DFT (r2SCAN) gives SrLi2Te2 (space group I4/mmm) (remark: doubtful) a directionally averaged hole effective mass (harmonic mean) of 0.619 m_e.

r2SCAN+D3(BJ)-ATM predicts that Cs2NaInH6 (space group Fm-3m) (at 3 GPa) has an ε(0) of 8.

DFT (r2SCAN) predicts that AgGe2P3 (space group Cm) has a unit-cell parameter a of 6.825 Å, a lattice parameter b of 11.61 Å, a length of lattice vector c of 3.823 Å, a ρ of 4.582 g/cm3, a mean nearest-neighbour distance of 2.335 Å and an avg. distance from Ag to its 4 NNs of 2.465 Å.

SevenNet-l3i5 (machine-learned potential) gives Sc3MgO (space group Pm-3m) a longitudinal sound velocity v_l (polycrystalline) of 6.836 km/s, a polycrystalline transverse sound velocity of 3.400 km/s and a θ_D from elastic constants of 433.1 K.

GAM gives BaSrSb2O4Cl2 (space group Amm2) an ε(0) of 14.

DFT (PBEsol) gives SnCSi (space group Imm2) ((001) in-plane biaxial strain of +2.4%) a density of states within about 0.2 eV of the Fermi energy of 0.194 states/eV per atom, a strain energy of 10.30 meV per atom and an average in-plane stress (tensile positive) of 3.968 GPa.

DFT (LDA) predicts that Cr4Ir3Rh (space group I4/mmm) has a density of states within about 0.4 eV of the Fermi energy of 1.072 states/eV per atom.

vdW-DF2 predicts that CdGeSe2 (space group P4/mmm) has a formation energy of -0.4 eV/atom.

r2SCAN+D3(BJ) gives Na2AgAsSe4 (space group I-4) (remark: without LO-TO splitting) a highest-frequency Γ mode without LO–TO splitting of 284 cm^-1.

rev-vdW-DF2 gives WMo2STe3Se2 (space group Cm) an average volume per atom of 24 Å3/atom.

hybrid DFT (HSE06) predicts that NaAgTiF6 (space group P312) has a calculated energy band gap of 4.7 eV.

DFT (PBEsol) gives RbVI6 (space group C2/m) a formation energy of -0.8 eV/atom.

DFT (LDA) gives SrPtSn (space group P4/nmm) a density of states within about 0.2 eV of the Fermi energy of 0.652 states/eV per atom.

MACE-MPA-0 (machine-learned potential) gives CsRbK2CdAs2 (space group R3m) a Hill shear modulus of 5.16 GPa, an E_VRH of 13.62 GPa, an elastic stiffness constant C11 of 20.57 GPa, an elastic stiffness constant C12 of 7.23 GPa, an elastic stiffness constant C13 of 8.91 GPa and an elastic stiffness constant C33 of 22.35 GPa.

DFT (r2SCAN) predicts that δ′-NbN (space group P63/mmc) (+1.5% axial strain along [1-100] at fixed cross-section) has a calculated energy band gap of 0.0 eV. In the lab, unstrained NbN (δ, cubic, Fm-3m) shows a band gap of 0 eV (a metal, no gap).

DFT (r2SCAN) predicts that ZrTiSi (space group I4/mmm) ((001) in-plane biaxial strain of -1.2%) has a softest optical mode frequency at q = 0 (negative if unstable) of 146.9 cm^-1.

DFT (PBEsol) gives half-Heusler ZrPdGe a directionally averaged hole effective mass (harmonic mean) of 0.522 m_e, a Hill shear modulus of 59.08 GPa, an E_VRH of 156.0 GPa, an elastic stiffness constant C11 of 200.0 GPa and an elastic stiffness constant C12 of 117.1 GPa.

PET-MAD-S 1.6 (machine-learned potential) gives Cd3MgS2Te2 (space group P3m1) (at 6 GPa) (remark: without LO-TO splitting) a highest-frequency Γ mode without LO–TO splitting of 411 cm^-1.

DFT (LDA) predicts that CoPt5Ni2 (space group I4/mmm) (remark: doubtful: it includes the strain energy of another functional's geometry) has an enthalpy of mixing ΔH_mix from the Pm-3m end members Co3Ni and Pt3Ni of 12.01 meV per atom.

mBEEF predicts that YLaRu2Sn2 (space group P4mm) (remark: doubtful: it includes the strain energy of another functional's geometry) has a formation energy of -0.6 eV/atom.

hybrid DFT (HSE06) gives SrMg2Y (space group Fm-3m) a softest optical mode frequency at q = 0 (negative if unstable) of 118.5 cm^-1.

DFT (r2SCAN) predicts that RbAgO2 (space group Cmcm) has an ε(0) of 6.

hybrid DFT (HSE06) predicts that Rh2PtCu3 (space group Amm2) (+2.25% shear strain between [100] and [010]) has a density of states within about 0.2 eV of the Fermi energy of 0.743 states/eV per atom, a strain energy of 1.991 meV per atom and a shearing stress of 2.131 GPa.

rVV10 predicts that RaGa2Br6 (space group R3) has a formation energy of -1.5 eV/atom.